Crystal; Symmetry; Case; Functional; Remark; Classical activation energy for hole capture at charge 0, from the CC diagram [eV]; non-radiative hole-capture barrier by Marcus theory, starting from charge state 0 [eV]
beta-Si3N4; #176; Re-on-Si substitution, spin-polarized, total moment 2 μB at charge state +1 and 1 μB at charge state 0; HSE06; such barriers missed their lab check, and real ones can be far lower; 1.02; 0.96